Simulation summary

crystal & symmetry & method & remark & result \\
\hline
monoclinic AgPdLaCa & Pm & PET-OMat-S (machine-learned potential) & - & G_VRH 17.02 GPa; E_Hill 45.60 GPa; ν (Hill average) 0.339; longitudinal acoustic velocity (polycrystalline average) 3.370 km/s; transverse sound velocity vt of the polycrystalline aggregate 1.662 km/s; Debye temperature from elastic constants 186.3 K \\
Fe6Co2PdPtNi6 & Fmm2 & EAM (force field) & - & G_VRH 50.61 GPa; E_Hill 136.8 GPa; highest phonon frequency at q = 0 for the cell used in the calculation 295.1 cm-1; Fe3CoPtNi3–Fe3CoPdNi3 mixing energy (Pmm2 endmembers as reference) 4.913 meV/atom; ν (Hill average) 0.352; longitudinal acoustic velocity (polycrystalline average) 4.727 km/s \\
Mn2Fe3Co2 & C2/m & MACE-MPA-0 (machine-learned potential) & - & G_VRH 74.58 GPa; E_Hill 191.1 GPa; ν (Hill average) 0.281; longitudinal acoustic velocity (polycrystalline average) 5.457 km/s; transverse sound velocity vt of the polycrystalline aggregate 3.012 km/s; Debye temperature from elastic constants 443.9 K \\
monoclinic Au3AgPd4V4 & C2 & PET-OMat-S (machine-learned potential) & - & G_VRH 68.83 GPa; E_Hill 180.2 GPa; highest phonon frequency at q = 0 for the cell used in the calculation 228.5 cm-1; VPdAu–VPdAg mixing energy (C2/c endmembers as reference) -2.010 meV/atom; ν (Hill average) 0.309; longitudinal acoustic velocity (polycrystalline average) 4.536 km/s \\
hexagonal GaNiPtSc & P63mc & MACE-MPA-0 (machine-learned potential) & - & G_VRH 47.82 GPa; E_Hill 127.4 GPa; C11 195.8 GPa; C12 108.8 GPa; C13 84.46 GPa; C33 191.1 GPa \\
tetragonal Rh3Ir5 & P4/mmm & PET-MAD-S 1.6 (machine-learned potential) & - & G_VRH 181.2 GPa; E_Hill 446.0 GPa; C11 538.0 GPa; C12 117.6 GPa; C13 178.4 GPa; C33 461.4 GPa \\
In2GaAlP2As2 & C2 & r2SCAN & - & G_VRH 40.11 GPa; E_Hill 101.5 GPa; Ga3AlP2As2–In3AlP2As2 mixing energy (Fmm2 endmembers as reference) 3.238 meV/atom; ν (Hill average) 0.265; hardness (Vickers, empirical estimate) 6.056 GPa; longitudinal acoustic velocity (polycrystalline average) 5.202 km/s \\
orthorhombic AlAgCu4Co2 & Pmm2 & MACE-MPA-0 (machine-learned potential) & - & G_VRH 41.71 GPa; E_Hill 113.0 GPa; highest phonon frequency at q = 0 for the cell used in the calculation 260.8 cm-1; ν (Hill average) 0.355; longitudinal acoustic velocity (polycrystalline average) 4.715 km/s; transverse sound velocity vt of the polycrystalline aggregate 2.236 km/s \\
MgBeSn2As4 & I-4 & PET-MAD-S 1.6 (machine-learned potential) & - & G_VRH 31.12 GPa; E_Hill 78.99 GPa; C11 82.52 GPa; C12 42.81 GPa; C13 43.67 GPa; C33 88.44 GPa \\
monoclinic BiPbO2F & P21/m & PBEsol & - & G_VRH 17.19 GPa; E_Hill 46.65 GPa; ν (Hill average) 0.356; longitudinal acoustic velocity (polycrystalline average) 3.000 km/s; transverse sound velocity vt of the polycrystalline aggregate 1.417 km/s \\
orthorhombic CdBeSe2 & Pmn21 & PET-MAD-S 1.6 (machine-learned potential) & - & G_VRH 28.94 GPa; E_Hill 74.38 GPa; ν (Hill average) 0.285; longitudinal acoustic velocity (polycrystalline average) 4.298 km/s; transverse sound velocity vt of the polycrystalline aggregate 2.356 km/s; Debye temperature from elastic constants 278.1 K \\
hexagonal PtSr3 & P6322 & r2SCAN & - & G_VRH 11.96 GPa; E_Hill 30.21 GPa; C11 34.97 GPa; C12 13.28 GPa; C13 13.29 GPa; C33 41.82 GPa \\
cubic Co4V4Si3Ge & P-43m & SevenNet-l3i5 (machine-learned potential) & - & G_VRH 38.75 GPa; E_Hill 109.5 GPa; highest phonon frequency at q = 0 for the cell used in the calculation 361.8 cm-1; VCoSi–VCoGe mixing energy (F-43m endmembers as reference) -1.669 meV/atom; ν (Hill average) 0.412; longitudinal acoustic velocity (polycrystalline average) 6.553 km/s \\
cubic SnCr4S8 & F-43m & MACE-MPA-0 (machine-learned potential) & - & G_VRH 20.71 GPa; E_Hill 54.28 GPa; C11 65.89 GPa; C12 38.77 GPa; C44 27.50 GPa; ν (Hill average) 0.311 \\
tetragonal Bi2CaF8 & I4/mmm & PBEsol & - & G_VRH 25.26 GPa; E_Hill 67.05 GPa; C11 106.2 GPa; C12 67.82 GPa; C13 35.01 GPa \\
Ag2CuAl & P4mm & PET-MAD-S 1.6 (machine-learned potential) & doubtful: it relaxed to a cell whose proportions differ from the given one's by over 8% & G_VRH 32.70 GPa; E_Hill 88.21 GPa; C11 140.7 GPa; C12 70.37 GPa; C13 91.73 GPa; C33 98.05 GPa \\
CdHgSSe & Pmn21 & PET-OMAD-S (machine-learned potential) & - & G_VRH 14.60 GPa; E_Hill 40.17 GPa; ν (Hill average) 0.376; longitudinal acoustic velocity (polycrystalline average) 3.335 km/s; transverse sound velocity vt of the polycrystalline aggregate 1.487 km/s; Debye temperature from elastic constants 167.2 K \\
orthorhombic Sn4PtIrCaSr & Amm2 & SevenNet-l3i5 (machine-learned potential) & - & G_VRH 14.59 GPa; E_Hill 40.45 GPa; highest phonon frequency at q = 0 for the cell used in the calculation 144.7 cm-1; Sr2IrPtSn4–Ca2IrPtSn4 mixing energy (Amm2 endmembers as reference) -0.953 meV/atom; ν (Hill average) 0.386; longitudinal acoustic velocity (polycrystalline average) 3.053 km/s \\
orthorhombic GaBP2 & Cmmm & PBEsol & - & G_VRH 65.24 GPa; E_Hill 162.5 GPa; highest phonon frequency at q = 0 for the cell used in the calculation 750.0 cm-1; GaP–BP mixing energy (P42/mnm endmembers as reference) 138.5 meV/atom; ν (Hill average) 0.245; hardness (Vickers, empirical estimate) 9.852 GPa \\
tetragonal K2CsAsO4 & I-42m & SevenNet-l3i5 (machine-learned potential) & - & G_VRH 10.30 GPa; E_Hill 27.79 GPa; C11 62.91 GPa; C12 16.11 GPa; C13 25.93 GPa; C33 29.73 GPa \\
tetragonal TiSiC2 & P-4m2 & MACE-MPA-0 (machine-learned potential) & - & G_VRH 44.18 GPa; E_Hill 121.3 GPa; C11 272.6 GPa; C12 73.17 GPa; C13 135.2 GPa; C33 202.0 GPa \\
tetragonal Pt12FeV3 & P4/mmm & MACE-MPA-0 (machine-learned potential) & - & G_VRH 110.8 GPa; E_Hill 290.0 GPa; C11 365.3 GPa; C12 196.9 GPa; C13 197.0 GPa; C33 365.0 GPa \\
monoclinic Zn5Hg2Te7 & Cm & PBEsol & - & G_VRH 20.60 GPa; E_Hill 53.97 GPa; ν (Hill average) 0.310 \\
orthorhombic GaAl2Ni6Y6 & Immm & PET-OMat-S (machine-learned potential) & - & G_VRH 31.93 GPa; E_Hill 85.56 GPa; highest phonon frequency at q = 0 for the cell used in the calculation 302.2 cm-1; Y2Ni2Ga–Y2Ni2Al mixing energy (Immm endmembers as reference) -0.246 meV/atom; ν (Hill average) 0.340; longitudinal acoustic velocity (polycrystalline average) 4.703 km/s \\
MgVO3 & Cmcm & PET-OMat-S+D3(BJ) (machine-learned potential) & - & G_VRH 31.31 GPa; E_Hill 85.99 GPa; ν (Hill average) 0.373; longitudinal acoustic velocity (polycrystalline average) 7.343 km/s; transverse sound velocity vt of the polycrystalline aggregate 3.301 km/s; Debye temperature from elastic constants 457.2 K \\
rhombohedral In4HgP4S & R3m & PET-MAD-S 1.6 (machine-learned potential) & - & G_VRH 26.98 GPa; E_Hill 70.78 GPa; C11 104.0 GPa; C12 42.88 GPa; C13 38.30 GPa; C33 116.9 GPa \\
tetragonal PtTa & P4/nmm & EAM (force field) & doubtful: it relaxed to a cell whose proportions differ from the given one's by over 8% & G_VRH 44.76 GPa; E_Hill 124.6 GPa; C11 215.1 GPa; C12 175.0 GPa; C13 180.2 GPa; C33 219.7 GPa \\
tetragonal In4Cu15 & P4/mmm & PET-MAD-S 1.6 (machine-learned potential) & - & G_VRH 36.42 GPa; E_Hill 98.69 GPa; C11 140.6 GPa; C12 97.08 GPa; C13 101.6 GPa; C33 139.7 GPa \\
monoclinic InS & C2/m & MACE-MPA-0+D3(BJ) (machine-learned potential) & - & G_VRH 23.52 GPa; E_Hill 58.55 GPa; ν (Hill average) 0.245 \\
triclinic ScK3H5F & P1 & PET-MAD-S 1.6 (machine-learned potential) & - & G_VRH 9.08 GPa; E_Hill 23.81 GPa; highest phonon frequency at q = 0 for the cell used in the calculation 1409 cm-1; ν (Hill average) 0.311; longitudinal acoustic velocity (polycrystalline average) 4.347 km/s; transverse sound velocity vt of the polycrystalline aggregate 2.275 km/s \\
monoclinic Ga10InAlP8As4 & Cm & SevenNet-0 (machine-learned potential) & - & G_VRH 29.30 GPa; E_Hill 77.01 GPa; highest phonon frequency at q = 0 for the cell used in the calculation 386.0 cm-1; InGa5P4As2–AlGa5P4As2 mixing energy (P3m1 endmembers as reference) -2.131 meV/atom; ν (Hill average) 0.314; hardness (Vickers, empirical estimate) 4.425 GPa \\
monoclinic AlAg4Cu4 & Cm & PET-OMat-S (machine-learned potential) & - & G_VRH 28.07 GPa; E_Hill 77.47 GPa; highest phonon frequency at q = 0 for the cell used in the calculation 237.9 cm-1; ν (Hill average) 0.380; longitudinal acoustic velocity (polycrystalline average) 4.048 km/s; transverse sound velocity vt of the polycrystalline aggregate 1.780 km/s \\